Computed values

HSE06 predicts that an As vacancy near the interface of Al2O3 on As-terminated GaAs(001) (0.7 Å into the GaAs from interface 1, the upper As-terminated (001) face of GaAs against Al2O3, at a site bonded to 2 Al + 2 Ga) (remark: one site in one model; includes a wider rearrangement of the stack; the defect moves or rebonds away from this site; this method missed its lab check) has a 0/-1 trap level above the GaAs valence band edge of 0.37 eV, an E$_{C}$ − E$_{t}$ (0/-1, GaAs) of 0.88 eV, a (0/-1) charge transition level above the VBM of amorphous Al$_{2}$O$_{3}$ of 4.36 eV and a depth of the (0/-1) defect level below the conduction band edge of amorphous Al$_{2}$O$_{3}$ of 1.08 eV. HSE06 predicts that a near-interface oxygen vacancy in the HfO$_{2}$/Ga-terminated GaAs(001) stack (0.4 Å into the amorphous HfO2 from interface 2, the lower cation-terminated (001) face of GaAs against HfO2, at a site bonded to 2 Ga + 1 Hf) (remark: one site in one model; a lower structure may be missing; this method missed its lab check) has a +2/0 trap level above the GaAs valence band edge of 0.08 eV, an E$_{C}$ − E$_{t}$ (+2/0, GaAs) of 1.17 eV, a (+2/0) charge transition level above the VBM of amorphous HfO$_{2}$ of 2.27 eV and a depth of the (+2/0) defect level below the conduction band edge of amorphous HfO$_{2}$ of 3.28 eV.